{"compound": "lithium beryllium phosphate", "space_group": "R3, no. 146", "method": "r2SCAN", "3p-projected electron count per P site in the occupied bands": 1.1, "phosphorus 3p band centre (filled states only, valence band top at zero) [eV]": -5.19, "2p-projected electron count per O site in the occupied bands": 5.1, "oxygen 2p band centre (filled states only, valence band top at zero) [eV]": -2.72}
{"compound": "Tl₂CuPaSe₄", "space_group": "P2/m, no. 10", "method": "r²SCAN+rVV10", "electron density-of-states effective mass [mₑ]": 2.5, "electron effective density of states (Nc) at 300 K [cm^-3]": 1e+20, "energy separation to the next conduction band [eV]": 0.09, "effective mass (holes) [mₑ]": 0.33, "mdh* [mₑ]": 0.41, "hole effective density of states (Nv) at 300 K [cm^-3]": 6.5e+18}